Computed values

With RPBE on r2SCAN geometries, we obtain for Sc diffusion via vacancies in cubic W (Pm-3n, #223) (on W's site, paired with a vacancy of W) (remark: the same calculation in r2SCAN missed its lab check on differences between solutes) an activation energy of diffusion with equilibrium vacancies of 6.22 eV and an activation energy of diffusion at a fixed vacancy concentration of 2.75 eV. With RPBE on r2SCAN geometries, we obtain for Bi diffusion via vacancies in trigonal CW<sub>2</sub> (P-31m, #162) (on W's site, paired with a vacancy of W, rich limits set by the pure elements or spontaneous vacancies, ignoring other compounds) (remark: the same calculation in r2SCAN missed its lab check; diffusion in real samples may be far faster) an activation energy of diffusion with equilibrium vacancies (W-rich) of 3.35 eV and an activation energy of diffusion with equilibrium vacancies (C-rich) of 3.30 eV. Calculations on Os diffusion via vacancies in cubic CNb (Fm-3m, #225) (on Nb's site, paired with a vacancy of Nb, rich limits set by the pure elements or spontaneous vacancies, ignoring other compounds) with r²SCAN (remark: this method missed its lab check; diffusion in real samples may be far faster) yield an activation energy of diffusion with equilibrium vacancies (Nb-rich) of 7.03 eV and an activation energy of diffusion with equilibrium vacancies (C-rich) of 6.97 eV. Calculations on K diffusion via vacancies in cubic NiSi<sub>2</sub> (Fm-3m, #225) (on Si's site, paired with a vacancy of Si, rich limits set by the pure elements or spontaneous vacancies, ignoring other compounds) with RPBE on r2SCAN geometries (remark: the same calculation in r2SCAN missed its lab check; diffusion in real samples may be far faster) yield an activation energy of diffusion with equilibrium vacancies (Ni-rich) of 0.45 eV and an activation energy of diffusion with equilibrium vacancies (Si-rich) of 0.92 eV. With RPBE on r2SCAN geometries, we obtain for K diffusion via vacancies in orthorhombic IrSi (Pnma, #62) (on Si's site, paired with a vacancy of Si, axes b < a < c, rich limits set by the pure elements or spontaneous vacancies, ignoring other compounds) (remark: the same calculation in r2SCAN missed its lab check; the whole cell distorts, so it may depend on the cell's size; may not be converged with the cell's size; an upper bound; diffusion in real samples may be far faster) an activation energy of diffusion with equilibrium vacancies (Ir-rich) of 2.06 eV and an activation energy of diffusion with equilibrium vacancies (Si-rich) of 3.39 eV. Calculations on Sn migration by the vacancy mechanism in TiC (Fm-3m) (on C's site, paired with a vacancy of C, rich limits set by the pure elements or spontaneous vacancies, ignoring other compounds) with optB86b-vdW on r2SCAN geometries (remark: the same calculation in r2SCAN missed its lab check; diffusion in real samples may be far faster) yield an activation energy of diffusion with equilibrium vacancies (Ti-rich) of 2.78 eV and an activation energy of diffusion with equilibrium vacancies (C-rich) of 3.65 eV. With r²SCAN, we obtain for K migration by the vacancy mechanism in OsAl (Pm-3m) (on Al's site, paired with a vacancy of Al, rich limits set by the pure elements or spontaneous vacancies, ignoring other compounds) (remark: this method missed its lab check; diffusion in real samples may be far faster) an activation energy of diffusion with equilibrium vacancies (Os-rich) of 4.35 eV and an activation energy of diffusion with equilibrium vacancies (Al-rich) of 5.23 eV. Calculations on Li diffusion via vacancies in tetragonal Al<sub>3</sub>Ru<sub>2</sub> (I4/mmm, #139) (on Al's site, paired with a vacancy of Al, rich limits set by the pure elements or spontaneous vacancies, ignoring other compounds) with PBEsol on r2SCAN geometries (remark: the same calculation in r2SCAN missed its lab check; an upper bound; diffusion in real samples may be far faster) yield an activation energy of diffusion with equilibrium vacancies (Ru-rich) of 2.92 eV and an activation energy of diffusion with equilibrium vacancies (Al-rich) of 4.04 eV.